First-principles data

Task: estimate the RPBE//rev-vdW-DF2 result for the reaction (CH3)3CNH2* → CH3C(CH2)(CH3)NH2* + H* on Ru(0001) precovered with 9.8 O per nm² (1.02 nm² cell) (remark: any barrier to entering the layer is left out).
Answer: transition-state level on the energy profile, with the gas-phase reactant as zero 0.78 eV

Task: estimate the ωB97M-V/SMD//B3LYP-D4 with no outer waters result for the aqueous conversion of [Cu(C2H4NO2)(H2O)] (distorted T-shaped, singlet, ligand bound by 1 O on N and 1 carbonyl O, protonated at amide N) to [Cu(C2H4NO2)(H2O)2] (T-shaped, singlet, ligand bound by 1 amide N, protonated at O on N) (balanced by liquid water; ligand, in any protonation state: acetohydroxamate) (remark: not checked against measurements).
Answer: standard Gibbs energy change at 25 °C 13.9 kJ mol⁻¹

Task: estimate the HISS result for a near-interface V_W in a-Al2O3/1L WSe2 (3.2 Å into the monolayer WSe2 from interface 2, at a site bonded to 6 Se, Fermi level at the VBM of monolayer WSe2, against bcc W) (remark: one site in one model; includes a wider rearrangement of the stack; the carrier is trapped on other atoms nearby; not converged with the cell's size; a broken-symmetry spin state; a hybrid's energy for a metal is a doubtful reference; not checked against measurements).
Answer: formation energy (q = -3) 8.63 eV

Task: estimate the rev-vdW-DF2 result for HCOO on CO/Rh(211) at a precoverage of 9.4 CO/nm² (surface cell area 1.07 nm²).
Answer: Bader charge on the adsorbate (net) -0.45 e, work function change upon adsorption, ΔΦ -0.27 eV and highest harmonic vibrational frequency of the adsorbate 2972 cm-1

Q: What does r2SCAN on HSE06 geometries give for Cr_{Si} in zinc-blende SiGe in F-43m, cubic (an ordered alloy, charge -1, spin 3/2, about C3v symmetry, nucleus: Si with 4 Ge at 2.40 Å, 7.85 Å from the atom with the most spin, mean of 6 alike) (remark: may be spin-contaminated)?
A: The Voronoi spin population of the atom is -0.008 electrons.

Q: What does r2SCAN give for iodine trapped by the platinum vacancy in PtAl2 in Fm-3m, cubic (I at a site neighboring 8 Al)?
A: The d_min(I-Al) is 2.96 Å and the off-centre distance of iodine from the closest ideal platinum site (vacated) is 0.00 Å.

Q: What does DD-r2SCAN give for Mn_{Ti} in anatase (TiO2) (net spin moment: 3 μB for charge 0, 4 μB for charge -1) (remark: such values missed their lab check)?
A: The Eem for electron capture at q = 0 (vertical, if radiative) is 0.38 eV and the E_opt (vertical), electron photoionization to the conduction band from charge -1 is 2.58 eV.

Task: estimate the TASK result for a •In≡P2O dangling bond with an added F, near the HfO2/InP(001) interface with In termination (in InP, 1.0 Å from the lower cation-terminated InP(001)/HfO2 interface (no. 2)) (remark: one site in one model; shallow levels aren't counted; a lower structure may be missing; the passivant doesn't stay bonded at the defect; the defect moves or rebonds away from this site; its depth differs with its charge).
Answer: stable charge state at the VBM of InP 2 e and equilibrium charge state with EF at the conduction band edge of InP 0.00 e

Task: estimate the rev-vdW-DF2 result for CHCCH on Ir(100).
Answer: shortest interfacial C–Ir bond, adsorbate C to surface Ir 2.09 Å, d_C–H of the adsorbed species 1.09 Å and length of the longest C-C bond within the adsorbed species 1.41 Å

Task: estimate the HSE06 result for the Sb_{Sn}–Ga_{Sn} complex in rutile SnO2 in P42/mnm, tetragonal (charge +1, spin 1/2, about Cs symmetry, nucleus: Sn with 6 O at 2.00 to 2.18 Å, 2.18 Å from the atom with the most spin) (remark: the isotropic part lacks core polarization).
Answer: isotropic ¹¹⁹Sn hyperfine coupling constant A_iso 112 MHz and ¹¹⁹Sn dipolar hyperfine coupling T (A∥ = a_iso + 2T) 4.89 MHz

Q: What does r2SCAN with a full core hole give for an O atom (neighbours Ga at 1.88 Å (which has 4 O), Ga at 1.88 Å (4 O), Ga at 1.94 Å (4 O); 2.22 Å from the defect) at an O vacancy (charge +2; the missing O was bonded to 2 In and 2 Ga; nearest metals Ga at 1.7 Å, Ga at 2.2 Å, In at 2.5 Å, In at 2.9 Å and Ga at 3.1 Å) in amorphous oxide of In and Ga in the atomic ratio 1:5 (remark: such values missed their lab check; a learned potential made the glass; includes a lasting rearrangement of the glass)?
A: The O K-edge absorption onset shift relative to the same atom without the defect is 0.63 eV and the change in oxygen K-edge X-ray absorption centroid energy from that of the same atom without the defect is -0.04 eV.

Task: estimate the transition-state theory on r2SCAN+rVV10 result for the etch step (*O)SiF2(CH3) + HF(g) + H2O(g) → *OH + H2O(g) + SiF3(CH3)(g) (HF breaking the last Si-O back bond, with H2O as the proton's relay) on α-cristobalite SiO2(101) with 4.9 single silanols per nm² (1.63 nm² cell) (remark: this method missed its lab check on barriers; the products lie above the transition state).
Answer: log₁₀ of the surface reaction rate constant k (s⁻¹) from the adsorbed state at 25 °C -2.7, log₁₀ of the surface reaction rate constant k (s⁻¹) from the adsorbed state at 250 °C 3.7 and log₁₀ of the surface reaction rate constant k (s⁻¹) from the adsorbed state at 600 °C 7.1

Q: What does LDA give for layered hexagonal (held flat) GaN with Li on 2.08% of the cation sites and Si on 4.17% of the cation sites (stress-free, one quasi-random Ga45Si2LiN48 cell) (remark: not checked against measurements)?
A: The a-axis lattice constant is 3.270 Å and the unit-cell parameter c is 4.644 Å.

Q: What does r2SCAN-D4//ωB97X-D3(BJ) give for the gas-phase dissociative electron attachment e⁻ + VCl3(OtBu) → VCl2(OtBu) + Cl⁻ (remark: not checked against measurements)?
A: The 0 K thermochemical threshold energy is -0.03 eV.

Q: What does r2SCAN+rVV10 give for the removal of one surface atom as SiH4(g) on 4H-SiC(000-1) terminated by one H per top-layer C atom, after adsorption of 4.1 H nm⁻² (0.98 nm² surface cell) (remark: not checked against measurements; a rebuilt layer, which a real surface needn't reach; an upper bound; on the hexagonally stacked one of this polytype's two terraces)?
A: The removal energy at the easiest site found, with any ligands taken from the surface is 5.90 eV.

Q: What does r2SCAN molecular dynamics give for one impact of a neutral 5 eV F atom on chlorine-terminated silicon (100) in the 2×1 reconstruction (one Cl at each end of every dimer) (perpendicular incidence, path 1.91 Å from one Si lying 1.2 Å below the top and 0.14 Å from a second Si lying 2.5 Å below the top, slab temperature 0 K, depths referenced to the highest host atom, positive downward) (remark: one trajectory, not a mean)?
A: The depth of the projectile at t = 50.4 fs is -0.11 Å, the depth of the projectile at t = 57.8 fs is 0.51 Å, the depth of the projectile at t = 68.1 fs is 1.19 Å, the depth of the projectile at t = 137.7 fs is 0.79 Å, the depth of the projectile at t = 179.2 fs is 1.06 Å and the depth of the projectile at t = 262.7 fs is 1.10 Å.